First-principles data

bare monoclinic ZrO2(-111), O atom (bonded to C, and to Zr of the surface; O-C 1.29 Å, O-surface Zr 2.16 Å) of intact adsorbed CoCp(CO)2, coverage 0.75 per nm² by r2SCAN ΔSCF on r2SCAN+rVV10 geometries (remark: not checked against measurements; less sure, as electrons probably drifted into a level that the hole pulls down) → core-level O 1s binding-energy shift (relative to O bonded to C in gaseous CoCp(CO)2) -3.01 eV, final-state (screening) part of the O 1s shift (relative to O bonded to C in gaseous CoCp(CO)2) -1.50 eV
amorphous InGaZnO_x (In/Ga/Zn molar ratio 3/2/1), O atom (neighbours Ga at 1.92 Å (which has 5 O), In at 2.06 Å (5 O), In at 2.12 Å (5 O); 2.67 Å from the defect) at interstitial H (charge -1; as H on metal; nearest metals Zn at 1.7 Å, In at 1.8 Å, In at 2.6 Å, In at 3.3 Å and Ga at 3.7 Å) by r2SCAN ΔSCF (remark: not checked against measurements; a learned potential made the glass; usually not the lowest form at this charge; without the cell's charged background, about 0.2 eV higher per unit of positive charge) → ΔBE(O 1s) relative to the O mean in the defect-free film -0.54 eV
amorphous InGaO_x (In/Ga = 1/5), O atom (neighbours Ga at 1.85 Å (which has 4 O), Ga at 1.90 Å (5 O), In at 2.10 Å (6 O); 2.37 Å from the defect) at an O vacancy (charge +2; the missing O was bonded to 1 In and 2 Ga; nearest metals In at 2.3 Å, Ga at 2.5 Å, Ga at 2.9 Å, Ga at 3.1 Å and Ga at 3.3 Å) by r2SCAN ΔSCF (remark: not checked against measurements; a learned potential made the glass; includes a lasting rearrangement of the glass; without the cell's charged background, about 0.2 eV higher per unit of positive charge) → ΔBE(O 1s) relative to the O mean in the defect-free film -0.08 eV
α-cristobalite-type SiO2(101) with 4.9 CH3/nm² attached to surface silicon atoms, O atom (in O4Ru; bonded to Ru, and to Si of the surface) of reacted RuO4 (turned into CH3O4Ru (with CH3 from the slab, on Si)), coverage 0.61 per nm² by r2SCAN ΔSCF on r2SCAN+rVV10 geometries (remark: not checked against measurements; other products may be lower) → O 1s binding energy shift relative to O bonded to Ru in gas-phase RuO4 -2.79 eV, initial-state term of ΔEB(O 1s) relative to O attached to Ru in RuO4 gas -2.26 eV, final-state contribution to the O 1s core-level shift relative to O bonded to Ru in gas-phase RuO4 -0.53 eV
amorphous Al2O3 on the (001) surface of bixbyite In2O3, O atom (bonded to 1 W at 1.77 Å and 1 In at 2.19 Å with an angle of 147°; bonded to the added W; 0.6 Å into the bixbyite In2O3 from the interface) at W on In's site with added H (charge +3; spin moment 1 μB; at the interface) in a stack by HSE06 ΔSCF (remark: atoms' shifts narrowly missed their lab check; one small model of the interface; the mean of any spin-split line; includes a wider rearrangement of the stack) → O 1s binding energy shift with respect to the same atom without the defect 2.02 eV
Si(001) with an overlayer of HfO2, O atom (bonded to 2 Hf at 1.97 Å with an angle of 148°; 1.0 Å from the defect's centre; 2.6 Å into the amorphous HfO2 from the interface) at an O vacancy (charge +2; 2.7 Å into the amorphous HfO2 from the interface) in a stack by PBEsol ΔSCF on HSE06 geometries (remark: atoms' shifts narrowly missed their lab check; one small model of the interface; includes a wider rearrangement of the stack; atoms move off their sites) → O 1s binding energy shift with respect to the same atom without the defect 0.37 eV, O 1s chemical shift due to initial-state effects, relative to the same atom in the defect-free system 0.40 eV, core-hole screening contribution to the O 1s shift with respect to the same atom in the absence of the defect -0.03 eV
clean hexagonal La2O3(0001), O atom (bonded to C, and to La of the surface; accepting an H bond from O) of intact adsorbed hexafluoroacetylacetone (enol), coverage 0.83 per nm² by PBEsol ΔSCF on r2SCAN+rVV10 geometries (remark: its lab check passed, but had no case like this; the substrate's O line converged slowly; a little less sure, as it converged slowly) → ΔEB(O 1s) relative to the substrate line 2.57 eV
bare Co(0001), O atom (bonded to C, and to 2 Co of the surface) of intact adsorbed EtCOOH, coverage 1.19 per nm² by PBEsol ΔSCF on r2SCAN+rVV10 geometries (remark: not checked against measurements) → core-level O 1s binding-energy shift (relative to O bonded to C in gaseous EtCOOH, after adding the adsorbate-free surface's work function) -0.28 eV
amorphous InZnO_x (In/Zn = 1/3), O atom (neighbours In at 2.06 Å (which has 6 O), In at 2.07 Å (6 O), In at 2.08 Å (6 O); 3.86 Å from the defect) at an O vacancy holding one H (charge -1; as H on metal; the missing O was bonded to 1 In and 3 Zn; nearest metals Zn at 1.9 Å, Zn at 2.1 Å, Zn at 2.1 Å, In at 2.2 Å and Zn at 3.1 Å) by HSE06 ΔSCF on r2SCAN geometries (remark: not checked against measurements; a learned potential made the glass; it may ionize in a larger cell; metals trap two of the electrons, and in HSE06 such forms are almost never as stable as charge +1; without the cell's charged background, about 0.2 eV higher per unit of positive charge) → ΔBE(O 1s) relative to the O mean in the defect-free film -0.51 eV
amorphous InGaZnO4 of low density (5.53 g/cm³), O atom (neighbours Ga at 1.84 Å (which has 4 O), Zn at 2.04 Å (5 O), In at 2.15 Å (5 O), In at 2.50 Å (5 O); 2.38 Å from the defect) at an O vacancy with one H 4.3 Å away (charge +1; as H on metal; the missing O was bonded to 3 Ga and 1 Zn; the metals nearest to the vacant site are Ga at 2.1 Å, Zn at 2.2 Å, Ga at 2.4 Å, Ga at 2.5 Å and Ga at 3.1 Å) by r2SCAN ΔSCF (remark: not checked against measurements; a learned potential made the glass; the structure isn't a minimum in HSE06; without the cell's charged background, about 0.2 eV higher per unit of positive charge) → ΔBE(O 1s) relative to the O mean in the defect-free film 0.36 eV
pristine (110) facet of rutile-type SnO2, O atom (in CHO2; bonded to C, and to Sn of the surface; one of 2 alike) of reacted HCOOH (split into CHO2 (on Sn) and H (on O)), coverage 0.78 per nm² by HSE06 ΔSCF on r2SCAN+rVV10 geometries (remark: not checked against measurements; other products may be lower) → O 1s binding energy shift relative to O bonded to C in gas-phase HCOOH 0.05 eV
amorphous In-Zn oxide (In:Zn = 1:2), O atom (neighbours Zn at 1.97 Å (which has 4 O), Zn at 2.03 Å (4 O), In at 2.11 Å (5 O), In at 2.31 Å (6 O); 2.23 Å from the defect) at an O vacancy (charge +2; the missing O was bonded to 2 In and 2 Zn; nearest metals Zn at 1.7 Å, In at 2.2 Å, In at 2.3 Å, Zn at 2.9 Å and Zn at 3.2 Å) by HSE06 ΔSCF on r2SCAN geometries (remark: not checked against measurements; a learned potential made the glass; without the cell's charged background, about 0.2 eV higher per unit of positive charge) → ΔBE(O 1s) relative to the O mean in the defect-free film 0.68 eV